First-principles data

TiPd7 (Fm-3m)
functional: r²SCAN, from the optical spectrum
plasma frequency of the conduction electrons: 4.37 eV

Y2TiAl3 (R-3m)
functional: r²SCAN, from the optical spectrum
plasma frequency of the conduction electrons: 1.59 eV